Mo$_{5}$Nb$_{2}$Ta [I4/mmm] ((001) plane strained biaxially by -1.5%) was studied in DFT-PBEsol, where its mean atomic volume equals 15.8 Å3/atom.
antiperovskite AlLa$_{3}$N [Pm$\bar{3}$m] was studied in DFT (LDA), where its mean atomic volume equals 24.8 Å3/atom.
InAl2NP2 [Imm2] was studied in DFT-HSE06 (remark: doubtful: it includes the strain energy of another functional's geometry), where its ΔE$_{f}$ equals -0.61 eV atom⁻¹.
CuScMg [P$\bar{6}$2m] was studied in DFT-HSE06, where its computed energy gap equals 0.00 eV.
CuIr$_{7}$ [Fm$\bar{3}$m] was studied in GFN1-xTB (tight binding), where its bulk elastic modulus equals 191 GPa.
Within DFT-r2SCAN, AuSr$_{2}$O$_{2}$Br [R$\bar{3}$m] (remark: without LO-TO splitting) is found to have a highest phonon wavenumber at q = 0 (without LO–TO splitting) of 595 cm⁻¹.
PdV$_{5}$ [Cmmm] (ε_[001] = -2.25%, uniaxial) was studied in WC, where its density of electronic states g(E) within roughly 0.2 eV on either side of the Fermi level equals 0.892 states/eV per atom.
Within HSEsol, Al$_{4}$N$_{3}$P [Pmm2] is found to have a transverse acoustic velocity v$_{T}$ in polycrystalline form of 5.546 km s⁻¹ and an elastic Debye temperature θ$_{D}$ of 797.6 K.
Zn$_{3}$S$_{2}$Se [R3m] was studied in DFT-PBEsol, where its mean atomic volume equals 20.2 Å3/atom.
Ga$_{2}$SrO$_{4}$ [Pnma] was studied in r²SCAN+D3(BJ)-ATM, where its reciprocal of the direction-averaged inverse hole effective mass equals 1.418 m_0.
Within MS-B86bl, Cr$_{4}$NbZr [F$\bar{4}$3m] is found to have a ΔE$_{f}$ of 0.09 eV atom⁻¹.
ordered Ga$_{0.4}$Al$_{0.6}$As [Cm] (ε_[100] = -1.6%, uniaxial) was studied in DFT-r2SCAN, where its lowest optical-branch frequency at the BZ center (negative for an imaginary mode) equals 75.65 cm⁻¹.